Simulation summary

Compound & Space group & Functional & Heat of formation [eV atom⁻¹] \\
\hline
Sc2CuGa8 & P4/mmm & r²SCAN & -0.4 \\